β-Ga2O3 (C2/m, #12), point defect Sr_{Ga}, charge state +2, total spin 3/2, Ga site with CN = 6 (avg. Ga–O 2.00 Å), point group ≈ Cs by PBEsol on HSE06 geometries (remark: a lower, rearranged state exists; a state with opposed spins is lower; the ground state is unsure) -> total spin population on the Ga atoms -0.03 electrons, total spin population on the O atoms 3.01 electrons, total spin population on the Sr atoms 0.02 electrons
wurtzite GaN (P63mc), Ge on Ga's site next to Li on Ga's site, charge 0, spin 1/2, about Cs symmetry by r2SCAN on HSE06 geometries -> total spin population on the Ga atoms -0.02 electrons, total spin population on the Ge atoms 0.00 electrons, total spin population on the Li atoms 0.02 electrons, total spin population on the N atoms 1.00 electrons